Computed values

Calculations on Y5ScN4 [C2/m, monoclinic] with PBEsol yield a ΔEf of -1.48 eV/atom.
With r²SCAN, we obtain for B2 MnPd [Pm-3m, cubic] (biaxial ε∥ = -1%, (110) plane) (remark: not the ground state) a ρ of 8.966 g/cm3, a mean nearest-neighbour (NN) spacing of 2.667 Å, a shortest Pd–X distance (X in the first shell) of 2.667 Å, a maximum distance from Pd to its first-shell neighbors of 2.709 Å and a (110) out-of-plane strain of 1.306 %.
Calculations on Ba2AlTaO6 [Fm-3m, cubic] with PET-OMAD-S (machine-learned potential) yield a mean atomic volume of 12.6 Å^3/atom.
Calculations on Pt5Au [P4/mmm, tetragonal] (under 10 GPa) with r²SCAN (remark: without LO-TO splitting) yield a highest Γ-point phonon frequency of 202 cm⁻¹.